Calculated properties

tetragonal (P42/nmc) ZrO2 (clamped to the polar phase's (111) plane at -1% biaxial strain, in its own lowest orientation) was studied in r2SCAN (remark: not checked against measurements), where its mean optical permittivity equals 5.08. Within r2SCAN+rVV10, a 5-layer stack of BN in Ab Bc Cb Ac Ca stacking (sites lettered from the bottom, anions in capitals) (remark: not checked against measurements) is found to have an interlayer binding energy (per interface) of 21.42 meV/Å², an electrostatic potential step (vacuum above minus below) of -5.2 mV and an out-of-plane 2D polarization (positive upward) of -0.046 pC/m. Within ωB97X-D3(BJ), the gas-phase reaction CoCp(CO) + HOSiH2OSiH2OH → CoH(OSiH2OSiH2OH)Cp(CO) (second reactant: a molecular model of a pair of neighbouring silanols; surface modeled: silica) is found to have a Hirshfeld charge on the Co in the first reactant of 0.15 e, a H-O distance (reacting bond in the second reactant) of 0.97 Å and a H-O Mayer bond order (reacting bond in the second reactant) of 0.93. the gas-phase dissociation TaS2⁺ → TaS⁺ + S was studied in ωB97M-V//ωB97X-D3(BJ) (remark: not checked against measurements; a ground state's spin is unsure), where its dissociation energy at 0 K equals 4.45 eV.